Calculated properties

[GGA-PBE] NiCrO4 (space group Cmcm), +1.6% biaxial strain in the (001) plane: maximum local spin moment = 1.515 Bohr magnetons
[r²SCAN+rVV10] cubic YB6 (space group Pm-3m): volume per atom = 10 Å³/atom
[PET-OMat-S (machine-learned potential)] monoclinic Mn2SiTeO7 (space group Cm), -2.4% biaxial strain parallel to (001): volume per atom = 12 Å³/atom
[GGA-PBE] orthorhombic MnFe2Pt2Ni7 (space group Pmmm), under uniaxial strain of -1% in the [001] direction: a-axis length = 3.661 Å, unit-cell parameter b = 3.677 Å, cell parameter along the c axis = 10.78 Å, crystallographic density Dx = 11.07 g/cm³, nearest-neighbor distance averaged over all atoms = 2.537 Å, minimum distance from Ni to its nearest neighbors = 2.491 Å